DFT results

third intermediate in the aqueous cleavage of the Si-O bond of Si(OSiH3)3-OH (a cluster model of SiO2) by water (helped by NH3), 3 further explicit waters, etchant at 1 mol/L, associative path; at this point: adduct
functional: ωB97M-V/SMD//B3LYP-D4
remark: a structure keeps a stray imaginary mode
Si-O Wiberg bond order (bond to the leaving group): 0.44
IAO charge on the central Si atom: 1.86 e
IAO charge q(O) of the leaving atom: -0.75 e

reaction Mo(CH2CHCH2)Cp(CO)2* + H* → Mo(CH2CHCH2)(CO)2* + CpH* on Mo(321)
functional: harmonic transition-state theory on optB88-vdW//rev-vdW-DF2
remark: the same calculation in rev-vdW-DF2 missed its lab check on barriers; an adsorbate's ring lies on the surface, and has nearly left its metal; the barrier may be far too high, as the path may not begin at the reactant's lowest pose; only an estimate, as no saddle converged
log10 of the forward rate constant in s⁻¹ at 200 °C, per site at unit coverages: 0.0
log10 of the forward rate constant in s⁻¹ at 300 °C, per site at unit coverages: 2.3
log10 of the forward rate constant in s⁻¹ at 400 °C, per site at unit coverages: 4.0